Simulation summary

[HSE06] AgIn4GaSe8 (P-42m): electronic permittivity = 6.75, refractive index = 2.60, birefringence = 0.013, reflectance below the gap = 0.197, electronic polarisability = 60.8 Å³ per formula unit
[r2SCAN+rVV10 and r2SCAN] AgCdAlTe3 (Cm): elastic constant (C46) = -4.8 GPa